{"formula": "underdense amorphous InGaZnO₄ of density 4.75 g/cm³", "case": "13 O atoms (those within 4 Å of the defect) at interstitial H (charge -1; as H on metal; nearest metals Ga at 1.6 Å, In at 2.9 Å, Zn at 2.9 Å, In at 3.1 Å and Zn at 3.1 Å)", "xc": "DFT-r2SCAN", "remark": "not checked against measurements; a learned potential made the glass; the structure isn't a minimum in HSE06; usually not the lowest form at this charge; includes a lasting rearrangement of the glass; without the cell's charged background, about 0.2 eV higher per unit of positive charge", "mean O 1s binding energy shift in the initial-state approximation, relative to the same atoms without the defect [eV]": -0.12}